Computed values

## monoclinic zirconium dioxide in P21/c, #14, gallium–gallium complex (GaZr–GaZr)
r2SCAN results
energy of the lowest-lying structure found with net charge -2 and pair distance 4.56 Å, referenced to the closest pair: 0.07 eV

## monoclinic hafnia, barium–carbon complex (BaHf–CO)
r2SCAN results
energy of the lowest-lying structure found with net charge -4 and pair distance 3.84 Å, referenced to the closest pair: -1.31 eV
energy of the lowest-lying structure found with net charge -4 and pair distance 4.02 Å, referenced to the closest pair: -0.85 eV
energy of the lowest-lying structure found with net charge -4 and pair distance 4.24 Å, referenced to the closest pair: -0.85 eV
energy of the lowest-lying structure found with net charge -4 and pair distance 4.36 Å, referenced to the closest pair: -0.95 eV
energy of the lowest-lying structure found with net charge -4 and pair distance 4.45 Å, referenced to the closest pair: -0.77 eV
energy of the lowest-lying structure found with net charge -4 and pair distance 4.49 Å, referenced to the closest pair: -0.65 eV